Within LAK on r2SCAN geometries, a Zn atom (bonded to 4 O; 3.71 Å from the defect) at an O vacancy holding one H (charge -1; as H on metal; the missing O was bonded to 1 Ga and 2 Zn; nearest metals Zn at 1.6 Å, Zn at 1.7 Å, Zn at 2.1 Å, Zn at 2.2 Å and Zn at 3.3 Å) in In-Ga-Zn oxide (amorphous, 1:1:4 metal atomic ratio) (remark: such values missed their lab check; a learned potential made the glass; it may ionize in a larger cell; metals trap two of the electrons, and in HSE06 such forms are almost never as stable as charge +1; includes a lasting rearrangement of the glass) is found to have a QCC C_Q for Zn-67 of -22.7 MHz. Within r2SCAN-D4//ωB97X-D3(BJ), the formation of the HfCl2⁺/Cl⁻ ion pair in electron collisions with free HfCl3 molecules (remark: not checked against measurements) is found to have a reaction threshold energy from thermochemistry at 0 K of 9.19 eV. the ligand exchange reaction [InCl2(H2O)4]⁺ + Cl⁻ → [InCl3(H2O)3] + H2O in water was studied in r2SCAN-D4/SMD//B3LYP-D4 with no outer waters (remark: the same calculation in ωB97M-V/SMD missed its lab check; the method's mean absolute error on like measurements is 8.8 log units), where its log K for binding at 25 °C equals 9.7. an isolated pair of neutral Rh and Ir atoms (lowest electronic state found, head-on collision, by centre-of-mass energy) was studied in scalar-relativistic r2SCAN (remark: not checked against measurements; lacks spin-orbit coupling, which matters here), where its r_min(E = 1 eV) equals 1.772 Å, its r_min(E = 3 eV) equals 1.712 Å, its r_min(E = 10 eV) equals 1.582 Å, its r_min(E = 30 eV) equals 1.407 Å and its r_min(E = 100 eV) equals 1.177 Å. Within ωB97X-D3(BJ), the protolytic elimination of HF from TiF4 + HI to form TiF3I in the gas phase is found to have a Ti-I distance (new bond, first product) of 2.52 Å, a MBO(Ti–I) for the new bond in the first product of 1.19, a q_Ti (Hirshfeld, product 1) of 0.66 e, an interatomic distance R(H-F) of the newly created bond in the second product of 0.93 Å and a MBO of the newly formed H–F bond in product 2 of 0.97. Cl on C's site in C (space group Fd-3m) (charge -2, spin 1/2, about Cs symmetry, nucleus: C with 4 C at 1.53 to 1.55 Å, 2.34 Å from the atom with the most spin, mean of 2 alike) was studied in PBEsol on HSE06 geometries, where its ¹³C Fermi contact term a equals 33.3 MHz, its axial component b of the carbon-13 hyperfine tensor (A∥ = a + 2b) equals 2.09 MHz and its site spin magnetisation (Voronoi-cell integration) equals 0.026 electrons. Within PBE0-D3(BJ)/SMD//B3LYP-D4, the reaction in which HF2⁻, accompanied by NH4⁺, splits the Si–N bond of the silicon nitride model fragment Si(NHSiH3)2(OH)-NHSiH3 in an aqueous medium (3 more waters included explicitly, 1 mol dm⁻³ etchant with its components already associated, proceeds associatively) (remark: this method missed its lab check; ωB97M-V's Si-N barriers are far below those from measured etch rates) is found to have an activation free energy at 25 °C (largest rise from the reactants or any earlier minimum) of 59.4 kJ mol⁻¹ and a lg(k/s⁻¹) per bond from Eyring theory at 25 °C and c(preassociated etchant) = 1 mol/L of 2.4. Hf(NMe2)4 adsorbed on β-Si3N4(0001) with 6.0 F and 6.0 NH per nm² (coverage 0.67 per nm², intact) was studied in CCSD(T)-corrected RPA+rSE//r2SCAN+rVV10 (remark: not checked against measurements; the cluster correction is less sure than usual), where its adsorption energy, negative when adsorption is favourable equals -0.55 eV. Within ωB97M-V//ωB97X-D3(BJ), gaseous MoCl2Br2 (name: dibromodichloromolybdenum) (remark: not checked against measurements) is found to have a vertical ionization potential of 8.92 eV, an adiabatic ionization energy of 8.78 eV, a vertical EA of 2.22 eV, an EA (adiabatic) of 3.01 eV and a vertical electron detachment energy of the anion of 3.68 eV. surface decomposition of CH3CH2CH3* to CH3CHCH3* + H* on the Si termination of tetragonal-phase WSi2(112) was studied in optB88-vdW//rev-vdW-DF2 (remark: the same calculation in rev-vdW-DF2 missed its lab check), where its intrinsic activation energy of the surface step, from the adsorbed reactant equals 1.46 eV and its Ea,app (from the gas-phase reactant) equals 1.07 eV. Within hybrid DFT (HSE06), a Ta interstitial defect (Ta(i)) in rhombohedral yttrium oxide fluoride (space group R-3m) (remark: a lower state may be missing; spin-orbit coupling matters here, and is left out; less sure for a partly filled d or f shell; the host's gap may be too narrow; this method missed its lab check) is found to have an E(+3/+2) - E_VBM of 3.68 eV, an E_CBM - E(+3/+2) of 2.95 eV, an E(+2/+1) - E_VBM of 4.05 eV and an E_CBM - E(+2/+1) of 2.58 eV. Within DFT (r2SCAN), polar orthorhombic (space group No. 29) ZrO2 co-substituted with Y (6.25% of cation sites) and Ge (3.12% of cation sites) plus compensating O-site vacancies (1.56% of O sites) (0 GPa, one Zr29Y2GeO63 quasirandom supercell, spatially uniform +P to −P switching, cross-plane oxygen motion through Pbcm) (remark: the same calculation in r2SCAN+rVV10 missed its lab check; real films switch at far lower fields) is found to have a theoretical intrinsic coercivity from the steepest slope of the polarization-reversal path, forward of 18.8 MV/cm and a backward intrinsic coercive field (maximum-slope estimate from the switching path) of 16.1 MV/cm.